CsAsO3 (Pbcm) by HSE06 hybrid DFT => magnetic moment 0.00 μ_B/atom
SbSc5Se4 (R-3m, rhombohedral) by r²SCAN+rVV10 => magnetic moment 0.00 μ_B/atom
ilmenite CoO3Ti by r2SCAN meta-GGA => magnetic moment 0.00 μ_B/atom
Cu2MgSiTe3S (Cm) by HSE06 hybrid DFT => magnetic moment 0.00 μ_B/atom
CaSe4Y2 (P2/m, monoclinic) by r2SCAN meta-GGA => magnetic moment 0.00 μ_B/atom
Cd3O2S (Cc) by HSE06 hybrid DFT => magnetic moment 0.00 μ_B/atom
Ge2Mn2Tb (I4/mmm, tetragonal) by r2SCAN meta-GGA (remark: 4f moments left out) => magnetic moment 0.00 μ_B/atom
antiperovskite CCo3Zn by r2SCAN meta-GGA => magnetic moment 0.00 μ_B/atom
cubic Laves phase LaRu2 by DFT (PBEsol) => magnetic moment 0.00 μ_B/atom
shandite-type In2Rh3S2 by r2SCAN meta-GGA => magnetic moment 0.00 μ_B/atom
Li2Mn3O7 (P-1, triclinic) by r²SCAN+U (remark: the magnetic order is undecided) => magnetic moment 0.75 μ_B/atom
AgAlMg2Se4 (Pmn2_1, orthorhombic) by r2SCAN meta-GGA => magnetic moment 0.00 μ_B/atom